DFT results

With r²SCAN, we obtain for the (10-11) surface of Mo2N (space group P63/mmc) (ending in N over Mo) a mean of the two principal surface stresses (tension positive) of 3.2 N/m.

With r²SCAN, we obtain for a neutral missing C atom (VC) in eta-Mo6Co6C (C-rich) an energy of formation of 2.31 eV.